First-principles data

* cubic yttrium(III) oxide, Ni_Y, charge 0, spin 1/2, on the Y site with 6 O at a mean 2.28 Å, about Ci symmetry, nucleus: Y with 6 O at 2.20 to 2.35 Å, 4.0 Å from the atom with the most spin, mean of 2 alike: DFT-HSE06 (remark: hardly checked against measurements for such a metal; the isotropic part lacks core polarization) principal ⁸⁹Y hyperfine value (smallest in size) -0.64 MHz, principal ⁸⁹Y hyperfine value (middle in size) -0.75 MHz, principal ⁸⁹Y hyperfine value (largest in size) -1.46 MHz